Calculated properties

We ran PBE on 6H-silicon carbide [P6_3mc] (relaxed from P63mc polymorph 1) and found that its relative total energy (R3m phase taken as zero) is -0.08 meV per atom.